Computed values

Within r2SCAN+rVV10, C<sub>10</sub>H<sub>18</sub>Cl<sub>2</sub>CoN<sub>6</sub> in P-1 is found to have an energy offset ΔE to the next same-spin valence band of 0.09 eV. CoY<sub>6</sub>Cl<sub>10</sub> in P-1 was studied in r2SCAN+rVV10, where its energy offset ΔE to the next same-spin valence band equals 0.12 eV. Within r2SCAN+U, MoSrSbO<sub>6</sub> in P-31c is found to have an energy offset ΔE to the next same-spin valence band of 0.00 eV. UPaPbS<sub>6</sub> in P-31c was studied in r2SCAN+rVV10, where its energy offset ΔE to the next same-spin valence band equals 0.38 eV. Within r²SCAN, PaMn<sub>2</sub>Tl<sub>3</sub>S<sub>6</sub> in C2/m is found to have an energy offset ΔE to the next same-spin valence band of 0.00 eV. Within r²SCAN, RuTlF<sub>5</sub> in C2/c is found to have an energy offset ΔE to the next same-spin valence band of 0.00 eV. Within r2SCAN+U, Ta<sub>2</sub>MnRa<sub>3</sub>O<sub>9</sub> in P-3m1 is found to have an energy offset ΔE to the next same-spin valence band of 0.00 eV. PdCaF<sub>4</sub> in P2<sub>1</sub>/c was studied in r²SCAN, where its energy offset ΔE to the next same-spin valence band equals 0.05 eV. Within r2SCAN+rVV10, Na2PbNpBr8 in P2/m is found to have an energy offset ΔE to the next same-spin valence band of 0.35 eV. Within r2SCAN+U, UCs<sub>2</sub>F<sub>6</sub> in P-3m1 is found to have an energy offset ΔE to the next same-spin valence band of 0.34 eV. Ca2MnBr6 in P-31m was studied in r2SCAN+U+rVV10, where its energy offset ΔE to the next same-spin valence band equals 0.00 eV. MnCsP in P4/nmm was studied in r2SCAN+rVV10, where its energy offset ΔE to the next same-spin valence band equals 0.00 eV. Within r2SCAN+rVV10, PbCm<sub>2</sub>Br<sub>2</sub> in P-3m1 is found to have an energy offset ΔE to the next same-spin valence band of 0.00 eV. K3InV2Cl9 in P-3m1 was studied in r2SCAN+U+rVV10, where its energy offset ΔE to the next same-spin valence band equals 0.46 eV. Within r²SCAN, V<sub>3</sub>AsTe<sub>3</sub> in P6<sub>3</sub>/m is found to have an energy offset ΔE to the next same-spin valence band of 0.00 eV. Within r²SCAN, W<sub>2</sub>CuCaO<sub>8</sub> in P-1 is found to have an energy offset ΔE to the next same-spin valence band of 0.25 eV.